Task: estimate the M06-HF result for PbSnSe2 (P21/m).
Answer: calculated E_gap 5.48 eV

Q: What does PBEsol0 give for Cd3Hg2ZnTe6 (Cm) (+3% biaxial strain in the (001) plane)?
A: The calculated E_gap is 1.13 eV.

Q: What does r2SCAN meta-GGA give for La4Bi3Te (P2/c) (+1% biaxial strain in the (100) plane, other dimensions held)?
A: The calculated E_gap is 0.00 eV.

Task: estimate the DFT (PBEsol) result for CaPd6Bi (Amm2).
Answer: calculated E_gap 0.00 eV

Q: What does DFT-LDA give for Ca2SbI (P3m1) (on the lattice of Ca2BiI)?
A: The calculated E_gap is 1.73 eV.

Task: estimate the DSH result for Bi2InS4Cl (C2/m).
Answer: calculated E_gap 2.50 eV

Task: estimate the SCAN+rVV10 result for C4H6O (C2/c).
Answer: calculated E_gap 3.83 eV

Q: What does HSE06 hybrid DFT give for MgCd3Se3Te (Pmm2)?
A: The calculated E_gap is 0.00 eV.

Q: What does r2SCAN meta-GGA give for Mg5Pd4Pt (P4/mmm)?
A: The calculated E_gap is 0.00 eV.

Task: estimate the PBEsol+DMFT result for Co2Ni3 (Immm).
Answer: calculated E_gap 0.00 eV

Q: What does HISS give for CrAu4 (I4/m) (spins parallel)?
A: The calculated E_gap is 0.00 eV.

Task: estimate the r2SCAN meta-GGA result for Ni3Bi (I4/mmm).
Answer: calculated E_gap 0.00 eV

Q: What does mTASK give for ThSeF2 (Pmmn) (on the lattice of ThSF2)?
A: The calculated E_gap is 3.14 eV.

Task: estimate the HSE06 hybrid DFT result for NaTaF6 (Fm-3m).
Answer: calculated E_gap 8.60 eV

Q: What does evGW0@r2SCAN give for HgCr2O4 (I41/amd) (-1% biaxial strain in the (100) plane)?
A: The calculated E_gap is 1.89 eV.

Task: estimate the HSE06 hybrid DFT result for Ba2Os2O7 (Fd-3m).
Answer: calculated E_gap 0.00 eV

Task: estimate the WC result for ordered SnS0.4Se0.6 (I4/mmm).
Answer: calculated E_gap 0.00 eV

Task: estimate the DFT (PBEsol) result for Li9NTe3 (Pm-3m).
Answer: calculated E_gap 1.82 eV

Task: estimate the DFT (PBEsol) result for ordered In0.6Al0.4As (R3m).
Answer: calculated E_gap 0.28 eV

Task: estimate the r2SCAN meta-GGA result for K2Se5 (C2/m).
Answer: calculated E_gap 0.97 eV

Task: estimate the HISS result for 1T-SiTe2 (+3% uniaxial strain along [11-20]).
Answer: calculated E_gap 0.00 eV

Q: What does mBJ give for CsAgC2 (P42/mmc)?
A: The calculated E_gap is 3.35 eV.

Task: estimate the HSE03 result for ScVFe2C (P4/mmm).
Answer: calculated E_gap 0.00 eV

Q: What does r2SCAN meta-GGA give for RuFe3Zn4 (P4/mmm) (on the lattice of RuFe3Al4) (remark: doubtful: it relaxed to a cell whose proportions differ from the given one's by over 8%)?
A: The calculated E_gap is 0.00 eV.